r2SCAN ΔSCF on r2SCAN+rVV10 geometries run on a-SiO2 functionalized with OH at 4.1 groups/nm², O atom (in a molecule with no bond to the surface; bonded to P; accepting 2 H bonds from O) of intact adsorbed BuPO3H2, coverage = 0.69/nm2 (remark: its lab check passed, but had no case like this; one small patch, and a learned potential made the glass; the surface is metastable, as it has a lower form) finished: O 1s core ionization energy (relative to the vacuum level of the surface with no adsorbate, calibrated using one experimental peak) = 537.17 eV, O 1s relative binding energy (substrate line set to zero) = -1.03 eV, ΔBE_initial(O 1s) vs. substrate peak = -0.89 eV, final-state (screening) contribution to the O 1s binding energy shift from the substrate line = -0.14 eV
PBEsol ΔSCF on r2SCAN+rVV10 geometries run on hydroxylated (-111) face of monoclinic-phase HfO2 bearing 2.3 terminal and 2.3 bridging OH groups per square nanometer, surface O atom (bonded to 3 Hf, and to Hf of the adsorbate; 1.1 Å below the adsorbate-free surface's top heavy atom) beside intact adsorbed HfCl4, coverage = 0.76/nm2 (remark: its lab check passed, but had no case like this; partly dissociated, with a bond stretched by over 18%; at best metastable, as a reacted form is lower; a bond of the surface opens) finished: O 1s core ionization energy (relative to the vacuum level of the surface with no adsorbate, calibrated using one experimental peak) = 535.36 eV, O 1s relative binding energy (substrate line set to zero) = 0.01 eV
RPBE ΔSCF on r2SCAN+rVV10 geometries run on uncovered (111) face of copper, O atom (in CO; bonded to C) of reacted tricarbonyl(1,3-cyclohexadiene)ruthenium (split into C8H8O2Ru (on Cu) and CO (on Cu)), coverage = 1.14/nm2 (remark: its lab check passed, but had no case like this; other products may be lower) finished: O 1s core-level binding energy relative to E_F (calibrated against one experimental peak) = 531.37 eV
RPBE ΔSCF on r2SCAN+rVV10 geometries run on bare TiSi2 (001) substrate (C54 phase), O atom (bonded to H and C, and to Ti of the surface) of intact adsorbed hexafluoroacetylacetone (enol), coverage = 0.64/nm2 (remark: its lab check passed, but had no case like this; the thin slab distorts; the surface is metastable, as it has a lower form) finished: O 1s core-level binding energy relative to E_F (calibrated against one experimental peak) = 534.07 eV
PBEsol ΔSCF on r2SCAN+rVV10 geometries run on bare NiSi(010), in the setting Pnma, whose b is the shortest axis, O atom (in O3Ru; bonded to Ru, and to Si and Ni of the surface) of reacted RuO4 (split into O3Ru (on Ni and Si) and O (on Si)), coverage 0.89 per nm² (remark: its lab check passed, but had no case like this; the thin slab distorts; the surface is metastable, as it has a lower form; other products may be lower) finished: O 1s core-level binding energy relative to E_F (calibrated against one experimental peak) = 530.55 eV
r2SCAN ΔSCF on r2SCAN+rVV10 geometries run on (0001) face of hexagonal-phase La2O3 after hydroxylation, with OH at an areal density of 10.0 nm⁻², surface O atom (bonded to H and 2 La, and to Hf of the adsorbate; level with the adsorbate-free surface's top heavy atom) beside the adsorbed product of the step O-H* + O-Hf(NMe2)3* → (O)2Hf(NMe2)2* + HNMe2 (earlier: Hf(NMe2)4 binds at O-H and loses NMe2 as HNMe2), coverage = 0.83/nm2 (remark: its lab check passed, but had no case like this; one of several forms of this termination; the surface is metastable, as it has a lower form; the product may have lower forms; a little less sure, as it converged slowly) finished: O 1s core ionization energy (relative to the vacuum level of the surface with no adsorbate, calibrated using one experimental peak) = 534.87 eV
r2SCAN ΔSCF on r2SCAN+rVV10 geometries run on hydroxylated anatase TiO2(001) at a terminal OH coverage of 4.7 nm⁻², surface O atom (bonded to 2 Ti, and to Hf of the adsorbate; 0.9 Å below the adsorbate-free surface's top heavy atom) beside reacted Hf(NMe2)4 (turned into C8H25HfN4 (with H from the slab, on O and Ti)), coverage = 0.78/nm2 (remark: its lab check passed, but had no case like this; the real surface's full reconstruction is left out; other products may be lower) finished: O 1s core ionization energy (relative to the vacuum level of the surface with no adsorbate, calibrated using one experimental peak) = 536.25 eV, O 1s relative binding energy (substrate line set to zero) = 0.60 eV, ΔBE_initial(O 1s) vs. substrate peak = 0.27 eV, final-state (screening) contribution to the O 1s binding energy shift from the substrate line = 0.33 eV
r2SCAN ΔSCF on r2SCAN+rVV10 geometries run on amorphous Si3N4 surface with 4.3 NH2 and 4.3 NH groups per nm², O atom (in CO2; bonded to C; accepting 2 H bonds from N) of reacted CO2 (turned into CH2NO2 (with NH2 from the slab, on Si)), coverage = 0.86/nm2 (remark: its lab check passed, but had no case like this; one small patch, and a learned potential made the glass; the surface is metastable, as it has a lower form; other products may be lower) finished: O 1s core ionization energy (relative to the vacuum level of the surface with no adsorbate, calibrated using one experimental peak) = 536.23 eV
r2SCAN ΔSCF run on amorphous Al2O3 layer between (001)-oriented TiN electrodes with an additional 5.2 oxygen atoms per square nanometre, O atom (bonded to 1 H at 1.00 Å and 3 Al at 1.91 to 2.09 Å; bonded to the added H; 3.5 Å into the amorphous Al2O3 from the electrode's outer plane) at interstitial H (2.5 Å into the amorphous Al2O3 from the electrode's outer plane) in a stack (remark: atoms' shifts narrowly missed their lab check; one small model of the interface; the stack has a lower, rebuilt form; the oxide's binding energies are probably too high) finished: O 1s core-level binding energy referenced to E_F and calibrated against one experimental peak = 531.88 eV
PBEsol ΔSCF on r2SCAN+rVV10 geometries run on OH/H-terminated Si(100)-(2×1) (one of each per dimer, all OH on the same side of the dimer row), surface O atom (bonded to H and Si, and to Zr of the adsorbate; level with the adsorbate-free surface's top heavy atom; one of 2 alike) beside intact adsorbed ZrCl4, coverage = 0.85/nm2 (remark: its lab check passed, but had no case like this) finished: O 1s core ionization energy (relative to the vacuum level of the surface with no adsorbate, calibrated using one experimental peak) = 537.05 eV
r2SCAN ΔSCF on r2SCAN+rVV10 geometries run on bare NiAl(110), O atom (bonded to 2 O) of intact adsorbed O3, coverage 1.08 per nm² (remark: its lab check passed, but had no case like this; at best metastable, as a reacted form is lower) finished: O 1s core-level binding energy relative to E_F (calibrated against one experimental peak) = 532.05 eV
HSE06 ΔSCF on r2SCAN+rVV10 geometries run on bare amorphous InGaZnO4, O atom (bonded to C, and to Zn of the surface) of intact adsorbed CoCp(CO)2, coverage 0.86 per nm² (remark: its lab check passed, but had no case like this; one small patch, and a learned potential made the glass; a bond of the surface opens) finished: O 1s core ionization energy (relative to the vacuum level of the surface with no adsorbate, calibrated using one experimental peak) = 537.29 eV, O 1s relative binding energy (substrate line set to zero) = 1.25 eV
PBEsol ΔSCF on r2SCAN+rVV10 geometries run on half-monolayer (2×1) phase of O in triply coordinated sites on Mo(110), O atom (bonded to C, and to Mo of the surface) of intact adsorbed tricarbonyl(2,3-dimethylbutadiene)ruthenium, coverage = 0.89/nm2 (remark: its lab check passed, but had no case like this; at best metastable, as a reacted form is lower) finished: O 1s core-level binding energy relative to E_F (calibrated against one experimental peak) = 530.90 eV
HSE06 ΔSCF on r2SCAN+rVV10 geometries run on bare AlN(10-10), O atom (bonded to C, and to Al of the surface) of intact adsorbed HCOOH, coverage 1.08 per nm² (remark: its lab check passed, but had no case like this; at best metastable, as a reacted form is lower) finished: O 1s core ionization energy (relative to the vacuum level of the surface with no adsorbate, calibrated using one experimental peak) = 535.37 eV
r2SCAN ΔSCF on r2SCAN+rVV10 geometries run on hydroxylated α-Al2O3(0001) slab carrying 15.3 bridging OH groups per square nanometer of surface, surface O atom (bonded to H and 2 Al, and to Ti of the adsorbate; donating 2 H bonds to O; level with the adsorbate-free surface's top heavy atom; one of 3 alike) beside intact adsorbed TiCl4, coverage = 0.73/nm2 (remark: its lab check passed, but had no case like this) finished: O 1s core ionization energy (relative to the vacuum level of the surface with no adsorbate, calibrated using one experimental peak) = 535.95 eV, O 1s relative binding energy (substrate line set to zero) = 1.71 eV, ΔBE_initial(O 1s) vs. substrate peak = 1.46 eV, final-state (screening) contribution to the O 1s binding energy shift from the substrate line = 0.25 eV
RPBE ΔSCF on r2SCAN+rVV10 geometries run on clean (100) surface of TiN, O atom (bonded to Ti of the surface; one of 3 alike) of reacted O3 (split into 3 × O (on Ti)), coverage = 0.86/nm2 (remark: its lab check passed, but had no case like this; other products may be lower) finished: O 1s core-level binding energy relative to E_F (calibrated against one experimental peak) = 528.72 eV
HSE06 ΔSCF on r2SCAN+rVV10 geometries run on hydroxylated wurtzite ZnO(0001), with 5.6 bridging OH per nm², surface O atom (bonded to H and Zn, and to In of the adsorbate; donating an H bond to O; 0.5 Å above the adsorbate-free surface's top heavy atom) beside the adsorbed product of the step O-H* + InMe3 → O-InMe2* + CH4, coverage 0.92 per nm² (remark: its lab check passed, but had no case like this; the slab has an unscreened polarization field; the slab's own field lowers the top's lines by roughly 0.2 eV against the substrate's; the product may have lower forms) finished: O 1s core ionization energy (relative to the vacuum level of the surface with no adsorbate, calibrated using one experimental peak) = 534.02 eV, O 1s relative binding energy (substrate line set to zero) = 0.91 eV
r2SCAN ΔSCF on r2SCAN+rVV10 geometries run on 0.25 ML O(fcc)/Ir(111)-(2×2), O atom (bonded to S, and to Ir of the surface; one of 2 alike) of intact adsorbed SO2, coverage = 0.98/nm2 (remark: a bond of the surface opens) finished: O 1s core-level binding energy relative to E_F (calibrated against one experimental peak) = 530.42 eV
PBEsol ΔSCF on r2SCAN+rVV10 geometries run on gaseous trifluoroacetic acid (CF3COOH), O atom (bonded to C), molecule in isolation finished: O 1s ionization potential (IP, relative to vacuum, aligned to one experimental line) = 539.48 eV, O 1s binding energy shift relative to O bonded to 2 H in gas-phase H2O = -0.42 eV
PBEsol ΔSCF on r2SCAN geometries run on a-HfO2/a-SiO2 between TiN(001) electrodes with 1.7 extra O atoms per nm², O atom (bonded to 2 Si at 1.60 to 1.63 Å with an angle of 156°; 2.5 Å from the defect's centre; 4.5 Å into the amorphous SiO2 from the electrode's outer plane) at F on O's site (2.1 Å into the amorphous SiO2 from the electrode's outer plane) in a stack (remark: atoms' shifts narrowly missed their lab check; one small model of the interface; the oxide's binding energies are probably too high) finished: O 1s core-level binding energy referenced to E_F and calibrated against one experimental peak = 533.11 eV
r2SCAN ΔSCF on r2SCAN+rVV10 geometries run on Ru(0001)-p(2×2)-O (θ = 1/4, hcp sites), O atom (bonded to H and S; donating an H bond to O) of intact adsorbed MeSO3H, coverage = 0.99/nm2 (remark: its lab check passed, but had no case like this; at best metastable, as a reacted form is lower) finished: O 1s core-level binding energy relative to E_F (calibrated against one experimental peak) = 533.08 eV
PBEsol ΔSCF on r2SCAN+rVV10 geometries run on hydroxylated (-111) surface of monoclinic ZrO2 with 4.5 bridging OH groups per nm², O atom (in C2F3O2; bonded to C, and to Zr of the surface; one of 2 alike) of the adsorbed product of the step OH* + CF3COOH → O2CCF3* + H2O, coverage = 0.75/nm2 (remark: its lab check passed, but had no case like this; the product may have lower forms) finished: O 1s core ionization energy (relative to the vacuum level of the surface with no adsorbate, calibrated using one experimental peak) = 537.12 eV, O 1s relative binding energy (substrate line set to zero) = 2.29 eV
PBEsol ΔSCF on r2SCAN+rVV10 geometries run on clean Si-Co-Si trilayer-terminated CoSi2(111), O atom (bonded to C, and to Si of the surface) of intact adsorbed Mo(CO)6, coverage = 0.91/nm2 (remark: its lab check passed, but had no case like this; at best metastable, as a reacted form is lower) finished: O 1s core-level binding energy relative to E_F (calibrated against one experimental peak) = 532.11 eV
PBEsol ΔSCF on r2SCAN geometries run on monoclinic HfO2(010) sandwiched between TiN(001) electrodes with an excess of 3.7 O atoms/nm², O atom (bonded to 1 Ti at 1.97 Å and 3 Hf at 2.10 to 2.82 Å; 3.1 Å from the defect's centre; 2.1 Å into the monoclinic HfO2(010) from the electrode's outer plane) at an N vacancy (in the electrode's outer plane) in a stack (remark: atoms' shifts narrowly missed their lab check; one small model of the interface; the oxide's binding energies are probably too high) finished: O 1s core-level binding energy referenced to E_F and calibrated against one experimental peak = 530.55 eV